Q: What does r2SCAN molecular dynamics give for the recoil ejection of TiF from the surface of initially clean TiN(100) with 1.4 F atoms added per nm² (kick along the outward normal to the group TiF as a whole, which has 5 Ti-N bonds to the surface and whose Ti lies 1.83 Å below the highest atom, 0.71 nm² cell at 0 K, one trajectory after a recoil of 8.762 eV)?
A: The restoring force on the TiF group at t = 10.25 fs is 2.79 eV/Å, the restoring force on the TiF group at t = 22 fs is 4.43 eV/Å, the restoring force on the TiF group at t = 35.47 fs is 4.02 eV/Å, the restoring force on the TiF group at t = 51.57 fs is 2.67 eV/Å, the restoring force on the TiF group at t = 74.03 fs is 1.31 eV/Å and the restoring force on the TiF group at t = 104.9 fs is 0.80 eV/Å.